[r²SCAN+rVV10] clean Si(001)-(2×1) surface, εxx = εyy = +3.0%, reaction BH3(g) → BH2* + H* (dissociative adsorption) at the two atoms of one dimer (bare Si and bare Si), surface cell area 2.51 nm²: B-Si bond length of the newly formed bond in the product = 1.95 Å, H-Si bond length of the newly formed bond in the product = 1.50 Å